First-principles data

TS1 for Ti–O cleavage by H3PO4 in the TiO2 cluster model Ti(OH)3-OTi(OH)3 in aqueous solution, no further explicit waters, etchant at 1 mol/L, a path on which the metal first binds the new group; at this point: Ti-O forms by B3LYP-D4/C-PCM → Ti–O distance to the leaving group 1.818 Å, magnitude of the imaginary vibrational frequency 75 1/cm, incipient Ti–O bond length 2.794 Å, attack angle relative to the bond to the leaving group 79 °
bare Ru(0001), band of the symmetric Ru-F stretch of F bonded to three Ru (3 modes per cell) at the reacting site after the step WF4* → WF3* + F* (earlier: WF6 dissociates at its bond to F, then the fragment gives F to the face), 1.0 nm² cell by rev-vdW-DF2 (remark: the product may have lower forms) → mean length of the bonds involved in the stretch 2.250 Å
zircon-type hafnium(IV) silicate, Si-on-Hf antisite defect paired with an Y dopant on a Hf site (Si_{Hf}–Y_{Hf}), charge -1, atom: Si with 5 O at 1.72 to 1.98 Å and 1 Si at 2.59 Å, part of the defect by r2SCAN meta-GGA → ground-state Bader charge of Si 3.18 e, Δq_Bader(Si) relative to the pristine bulk -0.01 e
combined attack of H3PO4 and H3O⁺ on a Si(CH3)(OH)2-NHSiH3 cluster representing SiCN with Si–N bond rupture in aqueous medium, 3 additional explicit water molecules, 1 M preassociated etchant, associative pathway by r²SCAN-D4/SMD//B3LYP-D4 (remark: this method missed its lab check; ωB97M-V's Si-N barriers are far below those from measured etch rates) → maximum Gibbs energy rise from the reactants or any minimum to a later transition state at 25 °C 38.6 kJ/mol, log10 of the Eyring rate constant per bond (s⁻¹) at 25 °C and 1 M preassociated etchant 6.0
fluorinated monoclinic HfO2(-111), with 18.3 F per nm², ligand transfer F* + SiH4 → H* + SiH3F, which hands H to a top Hf atom (originally bonded to 5 F and 3 O), 1.31 nm² cell by rev-vdW-DF2//r²SCAN+rVV10 (remark: r2SCAN+rVV10 missed its lab check on barriers; the product has a lower form; the starting site has a lower form; the surface is metastable, as it has a lower form) → E_a,overall (largest rise from any state to a later one, incl. desorption) 1.26 eV
amorphous In-Ga-Zn-O (In:Ga:Zn = 1:4:1), O atom (bonded to 2 Ga and 1 Zn; 2.70 Å from the defect) at an O vacancy holding one H (charge -1; as H on metal; the missing O was bonded to 2 Ga and 1 Zn; nearest metals Ga at 1.5 Å, Ga at 1.5 Å, Zn at 2.1 Å, Zn at 3.5 Å and Zn at 3.6 Å) by r2SCAN meta-GGA (remark: not checked against measurements; a learned potential made the glass; metals trap two of the electrons, and in HSE06 such forms are almost never as stable as charge +1; without the cell's charged background, about 0.2 eV higher per unit of positive charge; with the core hole its sign may differ) → initial-state oxygen 1s core-electron binding energy minus its mean value in the film without defects -0.16 eV, ΔE_B(O 1s, initial state) with respect to the same site in the defect-free cell 0.00 eV
In3AlAs4 (P-43m), bismuth dopant on an aluminum site, alloy with an ordered atomic arrangement by r²SCAN+rVV10 with HSE06 band edges → lowest stable defect charge state 0.00 e
gaseous FeCp(CO), name: carbonyl(cyclopentadienyl)iron by CCSD(T)//ωB97X-D3(BJ) (remark: a ground state's spin is unsure) → AIE 7.09 eV
β-Si3N4(0001) surface terminated with 6.0 NH2 and 6.0 NH per nm², band of the antisymmetric N-H stretch of NH2 bonded to Hf (the higher in wavenumber of 2 such; one mode per cell) at the reacting site after the step N-HfCl2(NH2)* + NH3 → N-HfCl(NH2)2* + HCl (earlier: HfCl4 binds at N-H and loses Cl as HCl, then NH3 replaces the grafted group's Cl with NH2, releasing HCl), 1.5 nm² surface cell by DFT (PBEsol) (remark: the product may have lower forms) → mean length of the bonds involved in the stretch 1.023 Å
scission of the Si-N bond of Si(NH2)2(OH)-N(SiH3)2 (a Si3N4 model cluster) by H2PO4⁻ in aqueous solution, 3 extra explicit H2O, [etchant] = 1 M, associative pathway by LC-ωPBE-D3(BJ)/SMD//B3LYP-D4 (remark: this method missed its lab check) → ΔG_RC relative to isolated reactants (T = 25 °C) -0.9 kJ/mol, free energy of the Si–O bond-forming transition state TS1 relative to the isolated reactants at 25 °C 28.7 kJ/mol, relative free energy ΔG of the adduct IM1 at 25 °C (separated reactants taken as zero) 22.4 kJ/mol, ΔG‡(TS2, H transfer) measured from the separated reactants at 25 °C 23.4 kJ/mol, Gibbs energy ΔG of the 2nd intermediate (addition complex) relative to the infinitely separated reactants at 25 °C -20.8 kJ/mol, free energy of the H-transfer transition state TS3 relative to the isolated reactants at 25 °C 1.1 kJ/mol
an extra Ag atom in amorphous HfSiO4, charge +1, Fermi level at mid-gap, mean over cells' lowest sites by DD-PBE0 on r²SCAN geometries (remark: not checked against measurements; a learned potential made the glass) → insertion energy relative to an isolated Ag atom -2.10 eV
cubic diindium trioxide, In vacancy defect paired with interstitial F (v_{In}–F_{i}), 6-fold O-coordinated In site, mean distance 2.19 Å, total magnetic moment 2 μB for q = 0 and 1 μB for q = -1 by HISS (remark: the same atoms are lower as another defect; one charge is never the lowest (negative U); from an extrapolated curve; such barriers missed their lab check, and real ones can be far lower) → classical barrier for electron capture at charge state 0 (configuration-coordinate diagram) 0.08 eV, nonradiative electron capture barrier in the Marcus approximation, charge state 0 before capture 0.06 eV